DFT results

When Heusler TiMnCo2 is calculated with r2SCAN meta-GGA, the density ρ is 7.33 g/cm³, the energy relative to the most stable decomposition products is -36 meV/atom, the crystal binding energy relative to isolated atoms is 4.72 eV atom⁻¹ and the electronic DOS g(E_F) is 0.36 per eV per atom.